Simulation summary

Crystal	Symmetry	System	Functional	Longitudinal elastic constant CL in the small-strain limit [GPa]
tetragonal tungsten disilicide	I4/mmm	C11b structure, in uniaxial strain normal to (100), lateral lattice held	r²SCAN	457
Al	Fm-3m	in uniaxial strain normal to (111), lateral lattice held	r²SCAN	158
hexagonal aluminum nitride	P63mc	wurtzite structure, in uniaxial strain normal to (0001), lateral lattice held	r²SCAN	386
cubic cobalt disilicide	Fm-3m	fluorite-type structure, in uniaxial strain normal to (100), lateral lattice held	r²SCAN	267
monoclinic hafnium oxide	P21/c	baddeleyite structure, axes a < b < c, β = 100°, in uniaxial strain normal to (001), lateral lattice held	r²SCAN	282
Ga2O3	C2/m	β-gallia-type structure, axes b < c < a, β = 104°, in uniaxial strain normal to (001), lateral lattice held	r²SCAN	356